Computed values

MgZnSe2 (space group P3m1, No. 156) was studied in PW91, where its me* equals 0.13 m_0. Within PBE, alpha-GeTe is found to have a me* of 0.11 m_0. Within PBE, CsO (space group P63/mmc) is found to have a me* of 1.39 m_0. Within WC, rock-salt BaTe (space group Fm-3m) is found to have a me* of 0.35 m_0.